DFT results

r2SCAN+rVV10 with HSE06 band edges gives Cd on Sn's site in CaCdSn2Se4 in P2/m (site 1f at 0 0.5 0.5, in the growth that favours it most) (remark: Its formation energy is below zero at every Fermi level, so either the crystal takes up this defect in bulk, or a competing phase that would limit it isn't listed) a formation energy with the Fermi level at midgap of -0.12 eV.

r²SCAN gives the (101) surface of HoIr2Si2 in P4/nmm (ending in 2 Ho over IrSi and, on the other side, ending in IrSi over IrSi and IrSi) a mean specific surface energy of 1.97 J/m² and an average isotropic surface stress (positive = tensile) of 1.3 N/m.

r²SCAN predicts that full-Heusler SnPd2Sc(111) surface (a half-occupied layer of Sn termination above Pd) has a directionally averaged tensile surface stress of 1.5 N/m.

r2SCAN with HSE06 band edges gives Li on Ca's site in CaAgScS3 in P21/m (in the growth that favours it most) an energy of formation for net charge 0 with the electron chemical potential at the VBM of 0.69 eV and an energy of formation for net charge -1 with the electron chemical potential at the VBM of 0.71 eV.